Calculated properties

* the reaction CHOH* → HCO* + H* on Mo(321): harmonic transition-state theory on optB88-vdW//rev-vdW-DF2 (remark: the same calculation in rev-vdW-DF2 missed its lab check on barriers) log10 of the forward rate constant in s⁻¹ (200 °C) 9.8, log10 of the forward rate constant in s⁻¹ (300 °C) 10.4, log10 of the forward rate constant in s⁻¹ (400 °C) 10.9, log10 of the backward rate constant in s⁻¹ (300 °C, per site at unit coverages) -4.0
* *CCHOH + *O → *CCHO + *OH on Ru(0001): harmonic transition-state theory on optB88-vdW//rev-vdW-DF2 (remark: the same calculation in rev-vdW-DF2 missed its lab check on barriers) log10 of the forward rate constant in s⁻¹ (200 °C, per site at unit coverages) 7.6, log10 of the forward rate constant in s⁻¹ (300 °C, per site at unit coverages) 8.7, log10 of the forward rate constant in s⁻¹ (400 °C, per site at unit coverages) 9.4